Simulation summary

r²SCAN predicts that Hg3Zn4Se3Te4 (R3m) (ε_biax = +2% in the (0001) plane, all other strains zero) has a mean nearest-neighbour (NN) spacing of 2.647 angstrom, a minimum distance from Se to its nearest neighbors of 2.469 angstrom and a d_max from Se to its first coordination shell of 2.677 angstrom.
HSE06 gives BaCaMg4Bi4 (Cmme) (on the lattice of BaCaMg4Sb4) a mean nearest-neighbour (NN) spacing of 3.034 angstrom and an average of the 4 shortest interatomic distances from the Bi site of 2.913 angstrom.
r²SCAN predicts that Ga4Pt4PdNi3 (Cm) (constrained to the Ni3PdPt4Sn4 lattice) has a mean nearest-neighbour (NN) spacing of 2.496 angstrom and an average of the 9 shortest interatomic distances from the Ga site of 2.722 angstrom.
r2SCAN+D3(BJ) predicts that BiS (P-3m1) (+3.6% shear strain between [1-100] and [0001]) has a mean nearest-neighbour (NN) spacing of 2.813 angstrom, a minimum distance from Bi to its nearest neighbors of 2.726 angstrom and a d_max from Bi to its first coordination shell of 3.005 angstrom.